(110) Co1 Ti2 Zn1 surface [P4/mmm, no. 123], 8.5 Å thick layer
functional: r2SCAN
work function: 4.29 eV

Ni3 Ta1, (0001) surface slab, thickness ≈ 13 Å, Cu substituted for the outermost Ni
functional: BEEF-vdW
work function: 4.75 eV

Zr3S [Cmcm], (010) surface, 15.0 Å film
functional: HSE06
work function: 3.80 eV

(100) Mo2 Ta5 surface [I4/mmm, no. 139], 8.1 Å thick layer
functional: r2SCAN
work function: 3.84 eV